{"formula": "hexagonal ZnTe", "sg": "P6_3mc, No. 186", "case": "pair of Te_Zn and Zn_Te antisite defects, charge: 0", "xc": "r²SCAN+rVV10", "antisite pair formation energy (nearby sites) [eV]": 5.49}
{"formula": "YZnPO", "sg": "R-3m, No. 166", "case": "pair of Y_Zn and Zn_Y antisite defects, charge: 0", "xc": "DFT-r2SCAN", "antisite pair formation energy (nearby sites) [eV]": 4.77}
{"formula": "MgPd5P", "sg": "P4/mmm, No. 123", "case": "pair of Mg_Pd and Pd_Mg antisite defects, charge: 0", "xc": "DFT-r2SCAN", "antisite pair formation energy (nearby sites) [eV]": 1.55}
{"formula": "Ge4TeSe3", "sg": "R3m", "case": "Ge and Te on each other's sites, charge: 0", "xc": "r²SCAN+rVV10", "antisite pair formation energy (nearby sites) [eV]": 1.19}
{"formula": "B2 LaMg", "sg": "Pm-3m, No. 221", "case": "pair of La_Mg and Mg_La antisite defects, charge: 0", "xc": "DFT-r2SCAN", "antisite pair formation energy (nearby sites) [eV]": 1.08}
{"formula": "MgCdTe2", "sg": "Pmc2_1, No. 26", "case": "pair of Cd_Mg and Mg_Cd antisite defects, charge: 0", "xc": "r²SCAN+rVV10", "antisite pair formation energy (nearby sites) [eV]": 0.00}
{"formula": "RbYGeSe3", "sg": "P2_1/m, No. 11", "case": "pair of Ge_Y and Y_Ge antisite defects, charge: 0", "xc": "r²SCAN+rVV10", "antisite pair formation energy (nearby sites) [eV]": 1.80}
{"formula": "TaS3", "sg": "C2/m, No. 12", "case": "pair of S_Ta and Ta_S antisite defects, charge: 0", "xc": "r²SCAN+rVV10", "remark": "ends as another defect, in which an exchanged atom lies far from the site that it was given", "antisite pair formation energy (nearby sites) [eV]": 4.01}
{"formula": "ZrCr5P3", "sg": "P2_1/m, No. 11", "case": "pair of Cr_Zr and Zr_Cr antisite defects, charge: 0", "xc": "DFT-r2SCAN", "antisite pair formation energy (nearby sites) [eV]": 2.01}
{"formula": "Cu2HfIn", "sg": "Fm-3m", "case": "Cu and In on each other's sites, charge: 0", "xc": "DFT-r2SCAN", "antisite pair formation energy (nearby sites) [eV]": 1.55}
{"formula": "Pb2UO2(PO4)2", "sg": "P-1, No. 2", "case": "pair of Pb_U and U_Pb antisite defects, charge: 0", "xc": "DFT-r2SCAN", "antisite pair formation energy (nearby sites) [eV]": 3.47}
{"formula": "Y6Ge3SeS2", "sg": "C2/m, No. 12", "case": "pair of Ge_Y and Y_Ge antisite defects, charge: 0", "xc": "DFT-r2SCAN", "antisite pair formation energy (nearby sites) [eV]": 7.55}
{"formula": "hexagonal Mn3Sn", "case": "pair of Mn_Sn and Sn_Mn antisite defects, charge: 0", "xc": "DFT-r2SCAN", "antisite pair formation energy (nearby sites) [eV]": 0.94}
{"formula": "CuPt-ordered Ga2AsP", "sg": "R3m", "case": "As and Ga on each other's sites, charge: 0", "xc": "DFT-r2SCAN", "antisite pair formation energy (nearby sites) [eV]": 2.77}
{"formula": "CsCl-type RhAl", "case": "pair of Al_Rh and Rh_Al antisite defects, charge: 0", "xc": "DFT-r2SCAN", "antisite pair formation energy (nearby sites) [eV]": 4.34}
{"formula": "AgZn2AlSe4", "sg": "I-42m", "case": "Ag and Zn on each other's sites, charge: 0", "xc": "DFT-r2SCAN", "antisite pair formation energy (nearby sites) [eV]": 0.32}
{"formula": "Y4MnOSe6", "sg": "P63mc", "case": "Mn and Y on each other's sites, charge: 0", "xc": "DFT-r2SCAN", "antisite pair formation energy (nearby sites) [eV]": 1.41}
{"formula": "Tl9SmTe6", "sg": "I4/m, No. 87", "case": "pair of Sm_Tl and Tl_Sm antisite defects, charge: 0", "xc": "r²SCAN+rVV10", "antisite pair formation energy (nearby sites) [eV]": 0.52}
{"formula": "Co2Ga2Ge", "sg": "P-3m1, No. 164", "case": "pair of Ga_Ge and Ge_Ga antisite defects, charge: 0", "xc": "DFT-r2SCAN", "antisite pair formation energy (nearby sites) [eV]": 0.13}
{"formula": "CrO2", "sg": "Pnma, No. 62", "case": "pair of Cr_O and O_Cr antisite defects, charge: 0", "xc": "r²SCAN+U", "remark": "ends as another defect, in which an exchanged atom lies far from the site that it was given", "antisite pair formation energy (nearby sites) [eV]": 4.50}
{"formula": "Er5Tl3", "sg": "P6_3/mcm, No. 193", "case": "pair of Er_Tl and Tl_Er antisite defects, charge: 0", "xc": "DFT-r2SCAN", "antisite pair formation energy (nearby sites) [eV]": 2.10}
{"formula": "MoNiP", "sg": "P-62m, No. 189", "case": "pair of Mo_Ni and Ni_Mo antisite defects, charge: 0", "xc": "DFT-r2SCAN", "antisite pair formation energy (nearby sites) [eV]": 1.39}
{"formula": "Ta9VO25", "sg": "I-4, No. 82", "case": "Ta–V exchange defect, charge: 0", "xc": "DFT-r2SCAN", "antisite pair formation energy (nearby sites) [eV]": 1.40}
{"formula": "VIr3", "sg": "Pm-3m, No. 221", "case": "Ir–V exchange defect, charge: 0", "xc": "DFT-r2SCAN", "antisite pair formation energy (nearby sites) [eV]": 2.17}
{"formula": "CrVO4-type TlPO4", "case": "pair of O_P and P_O antisite defects, charge: 0", "xc": "DFT-r2SCAN", "remark": "ends as another defect, in which an exchanged atom lies far from the site that it was given", "antisite pair formation energy (nearby sites) [eV]": 10.43}
{"formula": "monazite-type SrSeO4", "case": "pair of O_Se and Se_O antisite defects, charge: 0", "xc": "DFT-r2SCAN", "remark": "ends as another defect, in which an exchanged atom lies far from the site that it was given", "antisite pair formation energy (nearby sites) [eV]": 6.45}
{"formula": "ScNiP", "sg": "Pnma, No. 62", "case": "pair of Ni_Sc and Sc_Ni antisite defects, charge: 0", "xc": "DFT-r2SCAN", "antisite pair formation energy (nearby sites) [eV]": 3.83}
{"formula": "Ga7AlP8", "sg": "F-43m, No. 216", "case": "pair of Al_Ga and Ga_Al antisite defects, charge: 0", "xc": "DFT-r2SCAN", "antisite pair formation energy (nearby sites) [eV]": 0.00}
{"formula": "CaCu2O3", "sg": "Cmmm, No. 65", "case": "pair of Ca_Cu and Cu_Ca antisite defects, charge: 0", "xc": "DFT-r2SCAN", "remark": "ends as another defect, in which an exchanged atom lies far from the site that it was given", "antisite pair formation energy (nearby sites) [eV]": 2.12}
{"formula": "ZrSi2O6", "sg": "C2/c, No. 15", "case": "pair of Si_Zr and Zr_Si antisite defects, charge: 0", "xc": "DFT-r2SCAN", "antisite pair formation energy (nearby sites) [eV]": 2.61}
{"formula": "Tm2O2S", "sg": "P-3m1, No. 164", "case": "pair of O_S and S_O antisite defects, charge: 0", "xc": "DFT-r2SCAN", "antisite pair formation energy (nearby sites) [eV]": 3.85}
{"formula": "Fe3N", "sg": "C222_1, No. 20", "case": "pair of Fe_N and N_Fe antisite defects, charge: 0", "xc": "DFT-r2SCAN", "remark": "ends as another defect, in which an exchanged atom lies far from the site that it was given", "antisite pair formation energy (nearby sites) [eV]": 3.80}